DFT results

[r²SCAN+SOC] HfSeHBr (R3m, rhombohedral): hole eff. mass (directional harmonic avg.) = 0.665 mₑ
[r²SCAN+D3(BJ)] AgAuAsPO4 (Pm): hole eff. mass (directional harmonic avg.) = 0.277 mₑ
[r²SCAN+D3(BJ)] WMoSSe3 (P2/m): hole eff. mass (directional harmonic avg.) = 0.891 mₑ
[rev-vdW-DF2] ordered HfS0.2Se1.8 (Cm, monoclinic): hole eff. mass (directional harmonic avg.) = 0.297 mₑ
[r²SCAN] Ba3Sr3Ta2N6 (Pm) (remark: doubtful): hole eff. mass (directional harmonic avg.) = 1.565 mₑ
[r²SCAN+rVV10] In2HfSe3 (P21/m): hole eff. mass (directional harmonic avg.) = 0.256 mₑ
[LAK] GaB4As5 (Imm2, orthorhombic) (remark: doubtful): hole eff. mass (directional harmonic avg.) = 0.255 mₑ
[r²SCAN] K2Mg2CuAgSe4 (P-1) (remark: doubtful): hole eff. mass (directional harmonic avg.) = 0.910 mₑ
[HSE06+D3] CdAlCl4 (P-1), sheet, 2 layers (remark: doubtful): hole eff. mass (directional harmonic avg.) = 4.535 mₑ
[GGA-PBEsol] MoScO4F (C2/m, monoclinic) (remark: doubtful): hole eff. mass (directional harmonic avg.) = 4.053 mₑ
[mBJ] Sr2CaPbSe4 (P2/m): hole eff. mass (directional harmonic avg.) = 0.678 mₑ
[r²SCAN] In2Lu6S11O (P1, triclinic): hole eff. mass (directional harmonic avg.) = 1.692 mₑ, ΔH_mix relative to Lu3InO6 (R-3) and Lu3InS6 (R-3) = 37.47 meV per atom